Simulation summary

When Cd$_{2}$Si$_{3}$Se$_{7}$S (#8) is calculated with r2SCAN, the total magnetic moment per atom is 0.00 μB/atom.

When InCsO$_{2}$ (#33) is calculated with r²SCAN+rVV10, the ΔE$_{f}$ is -1.72 eV atom⁻¹.